formula	system	theory	remark	result
amorphous phase of In-Ga-Zn-O with 2:1:1 cation stoichiometry	O atom (neighbours Ga at 1.84 Å (which has 5 O), In at 2.11 Å (6 O), In at 2.30 Å (6 O), In at 2.39 Å (5 O); 2.74 Å from the defect) at interstitial H (charge -1; as H on metal; nearest metals In at 1.8 Å, Ga at 1.9 Å, Ga at 2.7 Å, Ga at 3.2 Å and In at 3.2 Å)	r2SCAN meta-GGA	not checked against measurements; a learned potential made the glass; the structure isn't a minimum in HSE06; usually not the lowest form at this charge; includes a lasting rearrangement of the glass; without the cell's charged background, about 0.2 eV higher per unit of positive charge; with the core hole its sign may differ	initial-state O 1s binding energy relative to the average for oxygen in the defect-free film -0.25 eV; initial-state O 1s core-level binding energy shift relative to the same atom in the defect-free structure -0.41 eV
gallium zinc oxide (amorphous, 2 Ga per 1 Zn)	O atom (bonded to 4 Ga; to 3 Ga without the defect; 2.65 Å from the defect) at an O vacancy holding two H (charge 0; as two H on metals; the missing O was bonded to 3 Ga; nearest metals Ga at 1.8 Å, Ga at 2.1 Å, Ga at 2.2 Å, Zn at 3.4 Å and Ga at 3.5 Å)	r2SCAN meta-GGA	not checked against measurements; a learned potential made the glass; with the core hole its sign may differ	initial-state O 1s binding energy relative to the average for oxygen in the defect-free film 0.63 eV; initial-state O 1s core-level binding energy shift relative to the same atom in the defect-free structure 0.21 eV
amorphous In-Ga oxide (In:Ga = 1:2)	O atom (bonded to 3 Ga; 2.69 Å from the defect) at an O vacancy holding one H (charge +1; as H on metal; the missing O was bonded to 2 Ga; nearest metals Ga at 1.8 Å, Ga at 2.0 Å, Ga at 2.7 Å, In at 3.3 Å and In at 3.6 Å)	r2SCAN meta-GGA	not checked against measurements; a learned potential made the glass; without the cell's charged background, about 0.2 eV higher per unit of positive charge; with the core hole its sign may differ	initial-state O 1s binding energy relative to the average for oxygen in the defect-free film 0.37 eV; initial-state O 1s core-level binding energy shift relative to the same atom in the defect-free structure 0.21 eV
amorphous Ga2O3	O atom (of a hydroxyl; neighbours Ga at 1.91 Å (which has 5 O), Ga at 1.98 Å (6 O); H at 0.968 Å; 0.97 Å from the defect) at interstitial H (charge -1; as a hydroxyl; nearest metals Ga at 2.4 Å, Ga at 2.6 Å, Ga at 2.8 Å, Ga at 2.8 Å and Ga at 2.9 Å)	r2SCAN meta-GGA	not checked against measurements; a learned potential made the glass; metals trap two of the electrons; without the cell's charged background, about 0.2 eV higher per unit of positive charge; with the core hole its sign may differ	initial-state O 1s binding energy relative to the average for oxygen in the defect-free film 0.54 eV; initial-state O 1s core-level binding energy shift relative to the same atom in the defect-free structure 0.87 eV
amorphous phase of In-Ga-Zn-O with 3:2:1 cation stoichiometry	O atom (bonded to 2 In and 1 Ga; 2.69 Å from the defect) at interstitial H (charge +1; as a hydroxyl; nearest metals Ga at 2.5 Å, In at 2.6 Å, Ga at 2.6 Å, In at 2.7 Å and In at 2.8 Å)	r2SCAN meta-GGA	not checked against measurements; a learned potential made the glass; without the cell's charged background, about 0.2 eV higher per unit of positive charge; with the core hole its sign may differ	initial-state O 1s binding energy relative to the average for oxygen in the defect-free film -0.60 eV; initial-state O 1s core-level binding energy shift relative to the same atom in the defect-free structure 0.03 eV
amorphous phase of In-Ga-Zn-O with 5:1:3 cation stoichiometry	O atom (bonded to 3 In and 1 Zn; 3.10 Å from the defect) at an O vacancy holding one H (charge -1; as H on metal; the missing O was bonded to 2 In, 1 Ga and 1 Zn; nearest metals Ga at 1.8 Å, In at 2.1 Å, In at 2.2 Å, Zn at 2.2 Å and In at 3.5 Å)	r2SCAN meta-GGA	not checked against measurements; a learned potential made the glass; it may ionize in a larger cell; metals trap two of the electrons, and in HSE06 such forms are almost never as stable as charge +1; without the cell's charged background, about 0.2 eV higher per unit of positive charge; with the core hole its sign may differ	initial-state O 1s binding energy relative to the average for oxygen in the defect-free film -0.29 eV; initial-state O 1s core-level binding energy shift relative to the same atom in the defect-free structure -0.21 eV
indium gallium oxide (amorphous, 1 In per 5 Ga)	O atom (neighbours Ga at 1.85 Å (which has 5 O), Ga at 1.86 Å (3 O), Ga at 1.88 Å (5 O); 2.91 Å from the defect) at interstitial H (charge -1; as H on metal; nearest metals Ga at 1.5 Å, Ga at 2.2 Å, Ga at 2.6 Å, Ga at 3.2 Å and Ga at 3.3 Å)	r2SCAN meta-GGA	not checked against measurements; a learned potential made the glass; usually not the lowest form at this charge; without the cell's charged background, about 0.2 eV higher per unit of positive charge; with the core hole its sign may differ	initial-state O 1s binding energy relative to the average for oxygen in the defect-free film -0.04 eV; initial-state O 1s core-level binding energy shift relative to the same atom in the defect-free structure -0.24 eV
gallium zinc oxide (amorphous, 1 Ga per 2 Zn)	O atom (bonded to 1 Ga and 2 Zn; 3.09 Å from the defect) at interstitial H (charge -1; as a hydroxyl; nearest metals Zn at 2.4 Å, Zn at 2.5 Å, Ga at 2.6 Å, Zn at 2.7 Å and Ga at 3.2 Å)	r2SCAN meta-GGA	not checked against measurements; a learned potential made the glass; the structure isn't a minimum in HSE06; metals trap two of the electrons, and in HSE06 such forms are almost never as stable as charge +1; includes a lasting rearrangement of the glass; without the cell's charged background, about 0.2 eV higher per unit of positive charge; with the core hole its sign may differ	initial-state O 1s binding energy relative to the average for oxygen in the defect-free film -0.43 eV; initial-state O 1s core-level binding energy shift relative to the same atom in the defect-free structure 0.20 eV
amorphous phase of In-Ga-Zn-O with 2:3:1 cation stoichiometry	O atom (bonded to 3 In and 1 Ga; to 2 In and 1 Ga without the defect; 3.40 Å from the defect) at an O vacancy (charge +2; the missing O was bonded to 1 In and 2 Ga; nearest metals In at 2.0 Å, Ga at 2.3 Å, Ga at 2.5 Å, Ga at 3.5 Å and Ga at 3.7 Å)	r2SCAN meta-GGA	not checked against measurements; a learned potential made the glass; includes a lasting rearrangement of the glass; without the cell's charged background, about 0.2 eV higher per unit of positive charge; with the core hole its sign may differ	initial-state O 1s binding energy relative to the average for oxygen in the defect-free film 0.54 eV; initial-state O 1s core-level binding energy shift relative to the same atom in the defect-free structure 0.24 eV
amorphous phase of In-Ga-Zn-O with 1:3:6 cation stoichiometry	O atom (bonded to 1 In, 1 Ga and 2 Zn; 3.05 Å from the defect) at an O vacancy holding two H (charge +2; as one H on metal and a hydroxyl; the missing O was bonded to 3 In and 1 Zn; nearest metals In at 2.2 Å, In at 2.4 Å, Zn at 2.5 Å, In at 3.1 Å and In at 3.2 Å)	r2SCAN meta-GGA	not checked against measurements; a learned potential made the glass; without the cell's charged background, about 0.2 eV higher per unit of positive charge; with the core hole its sign may differ	initial-state O 1s binding energy relative to the average for oxygen in the defect-free film 0.23 eV; initial-state O 1s core-level binding energy shift relative to the same atom in the defect-free structure 0.19 eV
amorphous phase of In-Ga-Zn-O with 1:4:1 cation stoichiometry	O atom (bonded to 1 In, 2 Ga and 1 Zn; 3.32 Å from the defect) at an O vacancy holding one H (charge -1; as H on metal; the missing O was bonded to 1 In and 2 Ga; nearest metals In at 1.7 Å, Ga at 1.9 Å, Ga at 1.9 Å, Ga at 3.2 Å and Ga at 3.6 Å)	r2SCAN meta-GGA	not checked against measurements; a learned potential made the glass; metals trap two of the electrons, and in HSE06 such forms are almost never as stable as charge +1; without the cell's charged background, about 0.2 eV higher per unit of positive charge; with the core hole its sign may differ	initial-state O 1s binding energy relative to the average for oxygen in the defect-free film 0.35 eV; initial-state O 1s core-level binding energy shift relative to the same atom in the defect-free structure -0.06 eV
melt-quenched amorphous InGaZnO4 (quench rate 270 K/ps)	O atom (bonded to 2 In, 1 Ga and 1 Zn; 3.07 Å from the defect) at an O vacancy (charge +2; the missing O was bonded to 1 In and 2 Ga; nearest metals Ga at 2.0 Å, In at 2.1 Å, In at 2.8 Å, Ga at 3.0 Å and Ga at 3.1 Å)	r2SCAN meta-GGA	not checked against measurements; a learned potential made the glass; without the cell's charged background, about 0.2 eV higher per unit of positive charge; with the core hole its sign may differ	initial-state O 1s binding energy relative to the average for oxygen in the defect-free film 0.46 eV; initial-state O 1s core-level binding energy shift relative to the same atom in the defect-free structure 0.03 eV
indium zinc oxide (amorphous, 2 In per 1 Zn)	O atom (of a hydroxyl; neighbours Zn at 1.99 Å (which has 4 O), In at 2.15 Å (5 O), Zn at 2.32 Å (5 O); H at 0.987 Å; 0.99 Å from the defect) at interstitial H (charge +1; as a hydroxyl; nearest metals Zn at 2.3 Å, Zn at 2.4 Å, In at 2.7 Å, Zn at 2.9 Å and In at 2.9 Å)	r2SCAN meta-GGA	not checked against measurements; a learned potential made the glass; without the cell's charged background, about 0.2 eV higher per unit of positive charge; with the core hole its sign may differ	initial-state O 1s binding energy relative to the average for oxygen in the defect-free film 1.12 eV; initial-state O 1s core-level binding energy shift relative to the same atom in the defect-free structure 1.38 eV
gallium zinc oxide (amorphous, 1 Ga per 1 Zn)	O atom (bonded to 1 Ga and 2 Zn; 3.05 Å from the defect) at interstitial H (charge -1; as H on metal; nearest metals Zn at 1.6 Å, Zn at 1.8 Å, Ga at 3.1 Å, Ga at 3.1 Å and Zn at 3.3 Å)	r2SCAN meta-GGA	not checked against measurements; a learned potential made the glass; usually not the lowest form at this charge; without the cell's charged background, about 0.2 eV higher per unit of positive charge; with the core hole its sign may differ	initial-state O 1s binding energy relative to the average for oxygen in the defect-free film -0.63 eV; initial-state O 1s core-level binding energy shift relative to the same atom in the defect-free structure -0.17 eV
amorphous phase of In-Ga-Zn-O with 2:1:3 cation stoichiometry	O atom (bonded to 1 In and 3 Zn; 3.31 Å from the defect) at an O vacancy (charge 0; the missing O was bonded to 1 In, 1 Ga and 1 Zn; nearest metals Ga at 1.7 Å, Zn at 1.7 Å, In at 2.2 Å, In at 3.0 Å and Zn at 3.3 Å)	r2SCAN meta-GGA	not checked against measurements; a learned potential made the glass; with the core hole its sign may differ	initial-state O 1s binding energy relative to the average for oxygen in the defect-free film 0.08 eV; initial-state O 1s core-level binding energy shift relative to the same atom in the defect-free structure -0.09 eV
amorphous phase of In-Ga-Zn-O with 1:1:4 cation stoichiometry	O atom (bonded to 2 In and 2 Zn; 3.00 Å from the defect) at interstitial H (charge -1; as H on metal; nearest metals Zn at 1.7 Å, In at 2.0 Å, Zn at 2.8 Å, In at 3.3 Å and Zn at 3.4 Å)	r2SCAN meta-GGA	not checked against measurements; a learned potential made the glass; usually not the lowest form at this charge; without the cell's charged background, about 0.2 eV higher per unit of positive charge; with the core hole its sign may differ	initial-state O 1s binding energy relative to the average for oxygen in the defect-free film -0.28 eV; initial-state O 1s core-level binding energy shift relative to the same atom in the defect-free structure -0.07 eV
indium gallium oxide (amorphous, 2 In per 1 Ga)	O atom (bonded to 2 In and 1 Ga; 2.98 Å from the defect) at interstitial H (charge -1; as H on metal; nearest metals Ga at 1.5 Å, In at 2.5 Å, Ga at 2.6 Å, Ga at 3.1 Å and In at 3.4 Å)	r2SCAN meta-GGA	not checked against measurements; a learned potential made the glass; usually not the lowest form at this charge; includes a lasting rearrangement of the glass; without the cell's charged background, about 0.2 eV higher per unit of positive charge; with the core hole its sign may differ	initial-state O 1s binding energy relative to the average for oxygen in the defect-free film -0.03 eV; initial-state O 1s core-level binding energy shift relative to the same atom in the defect-free structure 0.35 eV
amorphous phase of In-Ga-Zn-O with 1:3:2 cation stoichiometry	O vacancy (charge +2)	r2SCAN meta-GGA	not checked against measurements; a learned potential made the glass; without the cell's charged background, about 0.2 eV higher per unit of positive charge; with the core hole its sign may differ; some sites include a lasting rearrangement of the glass	initial-state O 1s core-level shift (CLS) in binding energy versus the same atoms in the pristine host, averaged first over O within a 4 Å radius of the defect and then over 33 defect sites 0.18 eV; initial-state chemical shift of the O 1s binding energy (average for neighbouring O atoms up to 4 Å from the defect, relative to their own defect-free values, lower end of the range over 33 sites) -0.13 eV; initial-state O 1s ⟨EB(with defect) − EB(without defect)⟩ over the same O atoms within 4 Å of the defect (maximum of 33 sites) 0.52 eV
amorphous In-Zn oxide (In:Zn = 1:3)	O atom (bonded to 4 Zn; to 5 Zn without the defect; 2.19 Å from the defect) at an O vacancy (charge +2; the missing O was bonded to 4 Zn; nearest metals Zn at 1.9 Å, Zn at 2.1 Å, Zn at 2.4 Å, Zn at 2.9 Å and Zn at 2.9 Å)	r2SCAN meta-GGA	not checked against measurements; a learned potential made the glass; without the cell's charged background, about 0.2 eV higher per unit of positive charge; with the core hole its sign may differ	initial-state O 1s binding energy relative to the average for oxygen in the defect-free film -0.01 eV; initial-state O 1s core-level binding energy shift relative to the same atom in the defect-free structure 0.25 eV
amorphous phase of In-Ga-Zn-O with 10:1:1 cation stoichiometry	O atom (bonded to 3 In and 1 Zn; 2.89 Å from the defect) at interstitial H (charge -1; as H on metal; nearest metals In at 1.8 Å, In at 2.8 Å, Zn at 2.9 Å, Ga at 3.2 Å and In at 3.2 Å)	r2SCAN meta-GGA	not checked against measurements; a learned potential made the glass; usually not the lowest form at this charge; includes a lasting rearrangement of the glass; without the cell's charged background, about 0.2 eV higher per unit of positive charge; with the core hole its sign may differ	initial-state O 1s binding energy relative to the average for oxygen in the defect-free film 0.79 eV; initial-state O 1s core-level binding energy shift relative to the same atom in the defect-free structure 0.01 eV
amorphous In2O3	O atom (bonded to 4 In; 3.48 Å from the defect) at interstitial H (charge +1; as a hydroxyl; nearest metals In at 2.6 Å, In at 2.6 Å, In at 2.6 Å, In at 2.7 Å and In at 2.8 Å)	r2SCAN meta-GGA	not checked against measurements; a learned potential made the glass; without the cell's charged background, about 0.2 eV higher per unit of positive charge; with the core hole its sign may differ	initial-state O 1s binding energy relative to the average for oxygen in the defect-free film -0.53 eV; initial-state O 1s core-level binding energy shift relative to the same atom in the defect-free structure 0.10 eV
gallium zinc oxide (amorphous, 5 Ga per 1 Zn)	O atom (bonded to 3 Ga; 1.84 Å from the defect) at an O vacancy with two H 2.7 and 4.2 Å away (charge +2; as one H on metal and a hydroxyl; the missing O was bonded to 3 Ga; the metals nearest to the vacant site are Ga at 2.0 Å, Ga at 2.1 Å, Ga at 2.4 Å, Ga at 2.8 Å and Ga at 3.4 Å)	r2SCAN meta-GGA	not checked against measurements; a learned potential made the glass; without the cell's charged background, about 0.2 eV higher per unit of positive charge; with the core hole its sign may differ	initial-state O 1s binding energy relative to the average for oxygen in the defect-free film 0.22 eV; initial-state O 1s core-level binding energy shift relative to the same atom in the defect-free structure 0.86 eV
amorphous In-Ga-Zn oxide (In:Ga:Zn = 1:1:2)	O atom (bonded to 1 In and 2 Zn; 3.01 Å from the defect) at interstitial H (charge -1; as H on metal; nearest metals Zn at 1.6 Å, Ga at 1.7 Å, Ga at 3.5 Å, In at 3.5 Å and In at 3.6 Å)	r2SCAN meta-GGA	not checked against measurements; a learned potential made the glass; usually not the lowest form at this charge; without the cell's charged background, about 0.2 eV higher per unit of positive charge; with the core hole its sign may differ	initial-state O 1s binding energy relative to the average for oxygen in the defect-free film -0.76 eV; initial-state O 1s core-level binding energy shift relative to the same atom in the defect-free structure -0.16 eV
indium zinc oxide (amorphous, 1 In per 5 Zn)	O atom (bonded to 2 In and 2 Zn; to 2 In and 1 Zn without the defect; 2.39 Å from the defect) at interstitial H (charge -1; as H on metal; nearest metals Zn at 1.7 Å, In at 1.9 Å, In at 2.8 Å, Zn at 2.8 Å and Zn at 2.9 Å)	r2SCAN meta-GGA	not checked against measurements; a learned potential made the glass; usually not the lowest form at this charge; without the cell's charged background, about 0.2 eV higher per unit of positive charge; with the core hole its sign may differ	initial-state O 1s binding energy relative to the average for oxygen in the defect-free film -0.65 eV; initial-state O 1s core-level binding energy shift relative to the same atom in the defect-free structure -0.25 eV
gallium zinc oxide (amorphous, 1 Ga per 5 Zn)	O atom (bonded to 4 Zn; 2.77 Å from the defect) at interstitial H (charge -1; as a hydroxyl; nearest metals Zn at 2.2 Å, Zn at 2.4 Å, Zn at 2.4 Å, Zn at 2.4 Å and Zn at 2.8 Å)	r2SCAN meta-GGA	not checked against measurements; a learned potential made the glass; it may ionize in a larger cell; metals trap two of the electrons, and in HSE06 such forms are almost never as stable as charge +1; includes a lasting rearrangement of the glass; without the cell's charged background, about 0.2 eV higher per unit of positive charge; with the core hole its sign may differ	initial-state O 1s binding energy relative to the average for oxygen in the defect-free film -0.26 eV; initial-state O 1s core-level binding energy shift relative to the same atom in the defect-free structure -0.39 eV
amorphous In-Ga-Zn oxide (In:Ga:Zn = 5:1:6)	O atom (bonded to 2 In and 1 Zn; 2.73 Å from the defect) at an O vacancy with one H 2.1 Å away (charge -1; as H on metal; the missing O was bonded to 2 In and 2 Zn; the metals nearest to the vacant site are In at 1.4 Å, Zn at 2.2 Å, Zn at 2.6 Å, Zn at 2.7 Å and In at 2.7 Å)	r2SCAN meta-GGA	not checked against measurements; a learned potential made the glass; the structure isn't a minimum in HSE06; it may ionize in a larger cell; metals trap two of the electrons, and in HSE06 such forms are almost never as stable as charge +1; without the cell's charged background, about 0.2 eV higher per unit of positive charge; with the core hole its sign may differ	initial-state O 1s binding energy relative to the average for oxygen in the defect-free film -0.37 eV; initial-state O 1s core-level binding energy shift relative to the same atom in the defect-free structure -0.20 eV
indium zinc oxide (amorphous, 1 In per 2 Zn)	O atom (bonded to 1 In and 3 Zn; 2.98 Å from the defect) at an O vacancy holding one H (charge -1; as H on metal; the missing O was bonded to 2 In and 2 Zn; nearest metals In at 1.9 Å, Zn at 2.1 Å, Zn at 2.1 Å, In at 2.2 Å and Zn at 3.5 Å)	r2SCAN meta-GGA	not checked against measurements; a learned potential made the glass; it may ionize in a larger cell; metals trap two of the electrons, and in HSE06 such forms are almost never as stable as charge +1; without the cell's charged background, about 0.2 eV higher per unit of positive charge; with the core hole its sign may differ	initial-state O 1s binding energy relative to the average for oxygen in the defect-free film -0.33 eV; initial-state O 1s core-level binding energy shift relative to the same atom in the defect-free structure -0.04 eV
indium zinc oxide (amorphous, 1 In per 1 Zn)	O atom (bonded to 2 In and 2 Zn; 3.82 Å from the defect) at interstitial H (charge +1; as a hydroxyl; nearest metals Zn at 2.3 Å, Zn at 2.3 Å, Zn at 2.6 Å, In at 2.6 Å and In at 2.8 Å)	r2SCAN meta-GGA	not checked against measurements; a learned potential made the glass; without the cell's charged background, about 0.2 eV higher per unit of positive charge; with the core hole its sign may differ	initial-state O 1s binding energy relative to the average for oxygen in the defect-free film -0.08 eV; initial-state O 1s core-level binding energy shift relative to the same atom in the defect-free structure 0.12 eV
indium gallium oxide (amorphous, 3 In per 1 Ga)	O atom (bonded to 4 In; 3.90 Å from the defect) at an O vacancy (charge 0; the missing O was bonded to 4 In; nearest metals In at 1.5 Å, In at 2.2 Å, In at 2.2 Å, In at 2.5 Å and In at 3.7 Å)	r2SCAN meta-GGA	not checked against measurements; a learned potential made the glass; with the core hole its sign may differ	initial-state O 1s binding energy relative to the average for oxygen in the defect-free film 0.01 eV; initial-state O 1s core-level binding energy shift relative to the same atom in the defect-free structure 0.00 eV
amorphous In-Zn oxide (In:Zn = 5:1)	O atom (bonded to 4 In; 3.40 Å from the defect) at interstitial H (charge -1; as H on metal; nearest metals In at 1.7 Å, In at 2.5 Å, In at 3.1 Å, In at 3.3 Å and In at 3.4 Å)	r2SCAN meta-GGA	not checked against measurements; a learned potential made the glass; usually not the lowest form at this charge; includes a lasting rearrangement of the glass; without the cell's charged background, about 0.2 eV higher per unit of positive charge; with the core hole its sign may differ	initial-state O 1s binding energy relative to the average for oxygen in the defect-free film 0.00 eV; initial-state O 1s core-level binding energy shift relative to the same atom in the defect-free structure -0.02 eV
indium gallium oxide (amorphous, 1 In per 1 Ga)	O atom (bonded to 2 In and 1 Ga; 2.74 Å from the defect) at interstitial H (charge -1; as H on metal; nearest metals Ga at 1.7 Å, In at 1.8 Å, Ga at 2.7 Å, In at 3.1 Å and Ga at 3.3 Å)	r2SCAN meta-GGA	not checked against measurements; a learned potential made the glass; usually not the lowest form at this charge; includes a lasting rearrangement of the glass; without the cell's charged background, about 0.2 eV higher per unit of positive charge; with the core hole its sign may differ	initial-state O 1s binding energy relative to the average for oxygen in the defect-free film -0.16 eV; initial-state O 1s core-level binding energy shift relative to the same atom in the defect-free structure 0.05 eV
amorphous phase of In-Ga-Zn-O with 3:1:1 cation stoichiometry	O atom (bonded to 2 In and 1 Ga; 2.57 Å from the defect) at interstitial H (charge -1; as H on metal; nearest metals In at 1.9 Å, In at 2.0 Å, Zn at 2.7 Å, Ga at 2.9 Å and In at 3.4 Å)	r2SCAN meta-GGA	not checked against measurements; a learned potential made the glass; usually not the lowest form at this charge; without the cell's charged background, about 0.2 eV higher per unit of positive charge; with the core hole its sign may differ	initial-state O 1s binding energy relative to the average for oxygen in the defect-free film -0.44 eV; initial-state O 1s core-level binding energy shift relative to the same atom in the defect-free structure -0.17 eV